{"compound": "amorphous mixed oxide of indium, gallium and zinc in the atomic proportions 2:1:2", "system": "O atom (bonded to 1 In, 1 Ga and 2 Zn; 2.15 Å from the defect) at an O vacancy (charge +2; the missing O was bonded to 1 In, 1 Ga and 1 Zn; nearest metals Ga at 1.9 Å, Zn at 2.0 Å, In at 2.6 Å, Ga at 3.3 Å and Ga at 3.3 Å)", "method": "r2SCAN", "remark": "such values missed their lab check; a learned potential made the glass; includes a lasting rearrangement of the glass", "quadrupole coupling C_Q of ¹⁷O [MHz]": 3.05, "field-gradient asymmetry η": 0.75}
{"compound": "amorphous SiO2 with a surface OH density of 4.1 nm⁻²", "system": "etch step (*O)3SiF + SF4(g) → (*O)2SiF2 + *OSF3 (SF4 breaking the Si-O back bond), at the Si that starts bonded to F at 1.58, O at 1.60, O at 1.61 and O at 1.63 Å, whose 1.60 Å bond breaks, 1.45 nm² cell", "method": "rev-vdW-DF2//r2SCAN+rVV10", "remark": "not checked against measurements; one patch of a glass that a learned potential made; one site of one small amorphous model; the reference surface relaxed to a lower form; the surface is metastable, as it has a lower form", "reaction energy (from the separated reactants to the product, at the best site found) [eV]": -1.59}
{"compound": "free-standing GeO2 in the rutile structure (P42/mnm, (101) slab, thickness = 6 cation layers)", "system": "2×1 cell, with 2 × (O added as a peroxide) on each face per 46 Å² cell", "method": "r2SCAN+rVV10", "remark": "not checked against measurements", "surface energy (mean of both faces, relative to the crystal and free O2 at 0 K) [J/m²]": 2.4, "energy relative to the bulk rutile (P42/mnm) phase and free O2 at 0 K [meV per cation]": 578.0, "energy change from the bare film (per O added as a peroxide, taking up O2, negative if favorable) [eV]": 0.484, "magnitude of the difference between its faces' vacuum levels [eV]": 0.00, "change in ionisation energy from the bare film (from the bulk band edge, mean of both faces) [eV]": 1.33}
{"compound": "clean β-Ga2O3(010) surface", "system": "Si atom (in C3H9Si; bonded to 3 C, and to O of the surface) of reacted SiHMe3 (split into C3H9Si (on O) and H (on Ga)), coverage 0.73 per nm²", "method": "r2SCAN on r2SCAN+rVV10 geometries", "remark": "the surface is metastable, as it has a lower form; other products may be lower", "Bader charge of Si (ground state) [e]": 2.88, "Bader charge of Si (with the core hole, counting its charge) [e]": 2.18, "adsorbate's gain of Bader electrons with the core hole (which overstates the charge transfer)": 0.23}
{"compound": "O vacancy near the interface of orthorhombic Hf0.5Zr0.5O2(100) on amorphous Al2O3", "system": "2.3 Å into the amorphous Al2O3 from interface 1, at a site bonded to 3 Al", "method": "HSE06", "remark": "one site in one model; a metastable level; a lower structure may be missing; this method missed its lab check; includes rebonding", "vertical level above valence band of orthorhombic Hf0.5Zr0.5O2 (charge +1 to +2) [eV]": 1.78, "relaxation energy after the vertical transition (charge +1 to +2) [eV]": 2.81, "mass-weighted displacement ΔQ between the charge states (+2/+1) [amu^½ Å]": 7.9}
{"compound": "HfO2(-111) (monoclinic, hydroxylated, 2.3 terminal OH nm⁻² + 2.3 bridging OH nm⁻²)", "system": "surface Hf atom (bonded to 6 O, and to N of the adsorbate; 1.6 Å below the adsorbate-free surface's top heavy atom) beside the adsorbed product of the step O-Ta(NMe2)4* + H2O → O-Ta(NMe2)3(OH)* + HNMe2 (earlier: Ta(NMe2)5 binds at O-H and loses NMe2 as HNMe2), coverage 0.76 per nm²", "method": "PBEsol ΔSCF on r2SCAN+rVV10 geometries", "remark": "its lab check passed, but had no case like this; the product may have lower forms; less sure for a transition metal in a compound", "core-level Hf 4f7/2 binding-energy shift (relative to the substrate's own line) [eV]": -0.10}
{"compound": "InN(0001) with co-adsorbed H on surrounding sites", "system": "reaction C2H5* + H* → C2H6(g) (recombinative desorption) at two neighbouring top atoms (In-C2H5 and In-H), H on three top atoms in four, 1.30 nm² cell", "method": "HSE06-D3(BJ)//r2SCAN+rVV10", "remark": "r2SCAN+rVV10 missed its lab check on barriers; its electronic state is in doubt", "reverse barrier (from the adsorbed products) [eV]": 1.66}
{"compound": "IrO2", "space_group": "P42/mnm", "system": "Mo migration by the interstitial mechanism", "method": "r2SCAN", "Bader charge of Mo (in the lowest state) [e]": 1.94, "magnetic moment of Mo (in the lowest state) [μB]": 0.78, "relaxation volume (in the lowest state) [Å³]": 12.9, "shortest Mo-O distance (in the lowest state) [Å]": 2.02, "shortest Mo-Ir distance (in the lowest state) [Å]": 2.48}
{"compound": "hydrolysis of the Si–H bond of SiH(OH)2-H in water", "system": "3 further explicit waters, in pure water, associative path", "method": "ωB97M-V/SMD//B3LYP-D4", "remark": "this method missed its lab check", "gas-phase electronic part of the Gibbs energy barrier at 25 °C [kJ/mol]": 41.1, "continuum solvation part of the Gibbs energy barrier at 25 °C [kJ/mol]": 16.6, "zero-point part of the Gibbs energy barrier at 25 °C [kJ/mol]": 1.6, "thermal enthalpy part of the Gibbs energy barrier at 25 °C [kJ/mol]": -4.6, "entropic (-TΔS) part of the Gibbs energy barrier at 25 °C [kJ/mol]": 48.8}
{"compound": "the gas-phase ion-pair formation e⁻ + MnCp(CO)2(NH3) → MnCp(CO)(NH3)⁻ (as loosely held pieces) + CO⁺ + e⁻", "method": "r2SCAN-D4//ωB97X-D3(BJ)", "remark": "not checked against measurements; the double hybrid and the other functionals disagree", "thermochemical threshold energy at 0 K [eV]": 15.52}
{"compound": "hydroxylated wz-ZnO(0001) (5.6 μ-OH nm⁻²)", "system": "surface O atom (bonded to Zn, and to Cl of the adsorbate; accepting an H bond from O; 0.7 Å above the adsorbate-free surface's top heavy atom) beside reacted Cl2 (split into Cl (on Zn) and Cl (on O and Zn)), coverage 0.92 per nm²", "method": "HSE06 ΔSCF on r2SCAN+rVV10 geometries", "remark": "its lab check passed, but had no case like this; the slab has an unscreened polarization field; the slab's own field lowers the top's lines by roughly 0.2 eV against the substrate's; other products may be lower; less sure, as electrons probably drifted into a level that the hole pulls down", "core-level O 1s binding energy (from the vacuum level of the adsorbate-free surface, calibrated to one measured line) [eV]": 534.68, "core-level O 1s binding-energy shift (relative to the substrate's own line) [eV]": 1.57}
{"compound": "Ag diffusion along the coincidence interface of Cu(111) with Ta-terminated trigonal Ta2N(0001)", "system": "matched at 13:9 surface cells, rotated by 13.9°, Ta2N strained by -1.2% and -1.2%", "method": "PBEsol", "remark": "the same calculation in r2SCAN missed its lab check; an idealized interface", "segregation energy from its most stable site in bulk Cu (negative if bound) [eV]": -0.21}
{"compound": "hexagonal SiC (4H, P6₃mc) with 3.0×10²¹ V atoms/cm³ occupying 6.25% of the Si positions", "system": "periodic array of neutral dopants, site beside 4 C (quasi-cubic), at the undoped r2SCAN lattice, no spin-orbit coupling", "method": "TASK on r2SCAN geometries", "remark": "not checked against measurements", "shift on doping of the lowest level into which the conduction band edge splits (majority spin) [eV]": -0.272, "spectral weight of the lowest level into which the conduction band edge splits (majority spin) [%]": 18, "shift on doping of the second-lowest level into which the conduction band edge splits (majority spin) [eV]": -0.213, "spectral weight of the second-lowest level into which the conduction band edge splits (majority spin) [%]": 30, "shift on doping of the third-lowest level into which the conduction band edge splits (majority spin) [eV]": 0.102, "spectral weight of the third-lowest level into which the conduction band edge splits (majority spin) [%]": 29}
{"compound": "reaction TiCpCl3* → Ti(cyclo[CCHCHCHCH])Cl3* + H* on Al-terminated γ-TiAl(110) precovered with 7.3 Cl per nm²", "system": "1.37 nm² cell", "method": "RPBE//rev-vdW-DF2", "remark": "the surface itself rearranges; counts from the reactant's rearranged layer; the top may be too high, as its layer is in a higher form than the reactant's; the search may have missed a lower arrangement of the layer; may include a further rebuilding of the surface; the layer is metastable; any barrier to entering the layer is left out", "energy of the transition state relative to the gas-phase reactant [eV]": 2.51}
{"compound": "HfO2/SiO2/Si0.75Ge0.25(001) (channel strained to Si)", "system": "Si atom (bonded to 1 N at 1.84 Å, 2 Si at 2.38 to 2.49 Å and 1 Ge at 2.53 Å; bonded to the added N; 1.8 Å into the Si0.75Ge0.25 from the Si0.75Ge0.25/SiO2 interface at the channel's upper face) at N on Si's site with added H (charge 0; 3.2 Å into the Si0.75Ge0.25 from the Si0.75Ge0.25/SiO2 interface at the channel's upper face) in a stack", "method": "PBEsol ΔSCF on HSE06 geometries", "remark": "atoms' shifts narrowly missed their lab check; one small model of the interface; the alloy is an ordered stand-in; the frozen core made Si's shifts 12% too large in test molecules", "core-level Si 2p binding-energy shift (relative to the same atom without the defect) [eV]": 0.92, "initial-state part of the Si 2p shift (relative to the same atom without the defect) [eV]": 0.86, "final-state (screening) part of the Si 2p shift (relative to the same atom without the defect) [eV]": 0.06}
{"compound": "amorphous mixed oxide of indium, gallium and zinc in the atomic proportions 2:1:3", "system": "O atom (bonded to 1 Ga and 3 Zn; 2.23 Å from the defect) at an O vacancy (charge +2; the missing O was bonded to 1 In and 3 Zn; nearest metals Zn at 1.9 Å, Zn at 2.1 Å, In at 2.5 Å, Zn at 2.6 Å and Zn at 3.1 Å)", "method": "r2SCAN", "remark": "not checked against measurements; a learned potential made the glass; without the cell's charged background, about 0.2 eV higher per unit of positive charge; with the core hole its sign may differ", "initial-state O 1s binding-energy shift (relative to its element's mean in the defect-free film) [eV]": 0.28, "initial-state O 1s binding-energy shift (relative to the same atom without the defect) [eV]": 0.23}
{"compound": "fluorinated (-111)-oriented slab of monoclinic ZrO2 with 18.0 × 10¹⁴ fluorine atoms per cm²", "system": "reaction ZrCl3* + F* → Zr vacancy + ZrFCl3(g) at a top Zr atom (originally bonded to 6 F; already out on the surface, 6.4 Å from its lattice site), in a rebuilt form of the surface, 1.33 nm² cell", "method": "ωB97M-V//r2SCAN+rVV10", "remark": "not checked against measurements; the surface has many rebuilt forms, and lower ones may exist; the surface is metastable, as it has a lower form", "desorption energy of the etch product [eV]": 2.43}
{"compound": "freestanding monolayer 2H-MoTe2 with CH2 at the Te site", "method": "rev-vdW-DF2", "remark": "not checked against measurements", "formation energy when neutral (from graphite, H2 gas and solid Te) [eV]": 1.49}
{"compound": "amorphous mixed oxide of indium, gallium and zinc in the atomic proportions 4:2:3", "system": "In atom (neighbours O at 2.09, 2.10, 2.11, 2.13 and 2.21 Å; nearest metal Zn at 2.97 Å; 5.12 Å from the defect) at an O vacancy holding one H (charge 0; as H on metal; the missing O was bonded to 1 In, 1 Ga and 2 Zn; nearest metals Zn at 1.8 Å, Ga at 1.9 Å, Zn at 2.1 Å, In at 2.6 Å and Zn at 3.3 Å)", "method": "LAK on r2SCAN geometries", "remark": "not checked against measurements; a learned potential made the glass; it may ionize in a larger cell; the isotropic part lacks core polarization; this form is never the stable one in HSE06", "isotropic ¹¹⁵In hyperfine coupling [MHz]": 191, "principal ¹¹⁵In hyperfine value (smallest in size) [MHz]": 188, "principal ¹¹⁵In hyperfine value (middle in size) [MHz]": 189, "principal ¹¹⁵In hyperfine value (largest in size) [MHz]": 195}
{"compound": "V_O complex with 2 N replacing 2 neighboring O, near the a-SiO2/a-InGaZnO4 interface", "system": "6.4 Å into the amorphous InGaZnO4 from interface 1", "method": "r2SCAN", "remark": "one site in one model; one charge is only metastable; the defect moves or rebonds away from this site; a nearby site is lower; a lower state of another sort isn't counted; includes a wider rearrangement of the stack; an unsure charge correction; the same calculation in HSE06 missed its lab check", "transition level above valence band of amorphous InGaZnO4 (+5/+4) [eV]": 3.67}
{"compound": "bare TiN(100)", "system": "surface Ti atom (bonded to 5 N, and to N of the adsorbate; 0.2 Å above the adsorbate-free surface's top heavy atom) beside the adsorbed product of the step Zr(NEtMe)4 → Zr(NEtMe)3* + NEtMe*, coverage 0.86 per nm²", "method": "RPBE ΔSCF on r2SCAN+rVV10 geometries", "remark": "its lab check passed, but had no case like this; its calibration, in a metal, may not carry over; the product may have lower forms", "core-level Ti 2p3/2 binding energy (from the Fermi level, calibrated to one measured line) [eV]": 455.19}
{"compound": "pristine bixbyite In2O3(111) surface", "system": "ligand transfer O* + NbCl5 → O-NbCl4* + Cl*, which hands Cl to a top In atom (originally bonded to 5 O), 1.78 nm² cell", "method": "rev-vdW-DF2//r2SCAN+rVV10", "remark": "not checked against measurements; a halogen has also taken the site of a surface O", "reaction energy (from the separated reactants to the product, at the best site found) [eV]": -2.94}
{"compound": "amorphous In-Ga oxide (In:Ga = 1:5)", "system": "O atom (bonded to 3 Ga; 2.46 Å from the defect) at an O vacancy with two H 3.9 and 4.1 Å away (charge 0; as two H on metals; the missing O was bonded to 3 Ga; the metals nearest to the vacant site are Ga at 2.1 Å, Ga at 2.1 Å, Ga at 2.8 Å, Ga at 2.9 Å and Ga at 2.9 Å)", "method": "HSE06 on r2SCAN geometries", "remark": "such values missed their lab check; a learned potential made the glass; includes a lasting rearrangement of the glass", "quadrupole coupling C_Q of ¹⁷O [MHz]": 5.75}
{"compound": "zinc-blende phase of Al0.75Sc0.25N in which calcium substitutes for 2.08% of the cations and oxygen for 2.08% of the anions", "system": "stress-free, one quasi-random Al35Sc12CaN47O cell", "method": "PBEsol", "remark": "not checked against measurements", "lattice constant a [Å]": 4.509}
{"compound": "Os (osmium)", "space_group": "P63/mmc, #194", "system": "bismuth substitutional", "method": "PBEsol on r2SCAN geometries", "remark": "not checked against measurements", "solution energy (against bulk Bi) [eV]": 4.17}
{"compound": "amorphous In-Ga oxide (In:Ga = 3:1)", "system": "O atom (bonded to 4 In; 2.85 Å from the defect) at interstitial H (charge -1; as H on metal; nearest metals In at 1.8 Å, Ga at 2.1 Å, In at 2.7 Å, In at 2.9 Å and In at 3.3 Å)", "method": "LAK on r2SCAN geometries", "remark": "such values missed their lab check; a learned potential made the glass; usually not the lowest form at this charge", "quadrupole coupling C_Q of ¹⁷O [MHz]": -1.64}
{"compound": "C-type scandium(III) oxide", "system": "sodium substitutional on scandium, on the 8a site with 6 O neighbours at a mean 2.12 Å", "method": "HSE06", "distance from the Na atom to its nearest neighbour, O (charge +2) [Å]": 2.14, "displacement of the Na atom from the lattice site (charge +2) [Å]": 0.71, "distance from the Na atom to its nearest neighbour, O (charge +1) [Å]": 2.14, "displacement of the Na atom from the lattice site (charge +1) [Å]": 0.62, "distance from the Na atom to its nearest neighbour, O (charge 0) [Å]": 2.30, "displacement of the Na atom from the lattice site (charge 0) [Å]": 0.05}
{"compound": "H3PO4-facilitated reaction of water with Si(SiH3)3-SiH3 (a silicon cluster model) that breaks the Si–Si bond in aqueous solution", "system": "3 further explicit waters, etchant at 1 mol/L, associative path", "method": "ωB97M-V/SMD//B3LYP-D4", "remark": "this method missed its lab check", "electronic energy of the product complex relative to the separated reactants [kJ/mol]": -57.9}
{"compound": "Pt(MeCp)Me3 adsorbed on amorphous InGaZnO4 with 6.9 OH per nm²", "system": "coverage 0.86 per nm², intact", "method": "r2SCAN+rVV10", "remark": "partly dissociated, with a bond stretched by over 18%; one small patch, and a learned potential made the glass; the surface is metastable, as it has a lower form; a bond of the surface opens", "deformation energy of the surface [eV]": 1.34, "deformation energy of the adsorbate [eV]": 2.12, "interaction energy of the deformed adsorbate and surface [eV]": -4.53, "nonlocal dispersion term of the adsorption energy [eV]": -0.65}
{"compound": "octafluorocyclobutane adsorbed on GaN(0001), with OH on three in four of the top Ga atoms and H2O on the rest", "system": "coverage 0.95 per nm², intact", "method": "r2SCAN+rVV10", "remark": "not checked against measurements; the slab has an unscreened polarization field; the surface is metastable, as it has a lower form", "adsorption energy (negative if bound) [eV]": -0.41}
{"compound": "bare Cu(110)", "system": "Cl atom (bonded to 2 Cu of the surface) of the adsorbed product of the step MoCl5 → MoCl4* + Cl*, coverage 0.93 per nm²", "method": "PBEsol ΔSCF on r2SCAN+rVV10 geometries", "remark": "not checked against measurements; the product may have lower forms", "core-level Cl 2p3/2 binding-energy shift (relative to Cl bonded to H in gaseous HCl, after adding the adsorbate-free surface's work function) [eV]": -4.73}
{"compound": "Si_3≡P configuration, P substituting for the dangling-bond C, near the Al2O3/4H-SiC(0001) interface", "system": "1.1 Å into the 4H-SiC from interface 2, the C face, (000-1), of 4H-SiC against Al2O3", "method": "HSE06", "remark": "one site in one model", "net spin moment (charge state 0) [μB]": 0.00, "length of the P atom's shortest bond, to Si (charge state 0) [Å]": 2.166, "intrinsic atomic orbital (IAO) charge of the P atom (charge state 0) [e]": -0.29}